Calculated properties

According to DD-PBE0 + transition-state theory with r2SCAN prefactors, interstitial H2 in amorphous Ga-Zn-O (Ga:Zn = 5:1) (mean over near-void sites) (remark: a learned potential made the glass; not checked against measurements) has a common logarithm of the H2 jump rate over the lowest barrier, per second, 100 °C, charge state 0 of -0.2, a common logarithm of the H2 jump rate over the lowest barrier, per second, 250 °C, charge state 0 of 3.4 and a common logarithm of the H2 jump rate over the lowest barrier, per second, 400 °C, charge state 0 of 5.3. According to r2SCAN + spin-orbit coupling + Boltzmann transport with a constant mean free path, Al2Ca3Ge2 in Immm (relaxed using the r2SCAN functional, a the shortest axis and c the longest) (remark: the same calculation in r2SCAN missed its lab check; a component's sign depends on the scattering that is assumed; so anisotropic that a polycrystal's value can lie far from the mean) has a low-field Hall coefficient R_0 for H ∥ a at T = 295 K of 2.40 ×10⁻¹⁰ m³/C, an ordinary R_H (B ∥ b, B → 0, 295 K) of 0.496 ×10⁻¹⁰ m³/C, an ordinary Hall resistivity per unit field ρ_H/B at 295 K for weak B along c (negative for electron-like conduction) of 4.40 ×10⁻¹⁰ m³/C and a direction-averaged initial slope dρ_H/dB of the ordinary Hall resistivity at 295 K (negative if electron-like) of 2.43 ×10⁻¹⁰ m³/C. According to r2SCAN+rVV10, a free-standing HfO2 slab (parent phase: tetragonal P42/nmc, orientation: (101), cation layers: 5) (3.6 × 3.6 × 5.2 Å cell setting, +1.5% equibiaxial strain, adsorbate-free) (remark: the same calculation in HSE06 missed its lab check; it may have no barrier to the lower form; only metastable; the k-mesh can miss a band edge) has an ionization energy from the bulk VBM averaged over both surfaces of 7.71 eV. At the PBE0-D3(BJ)//ωB97X-D3(BJ) level, gaseous Ru(CH3O)Cl3 (remark: a ground state's spin is unsure) shows a relative energy of the triplet state (singlet taken as zero) of 12.3 kJ/mol and an energy of the quintet relative to the singlet of 11.4 kJ/mol.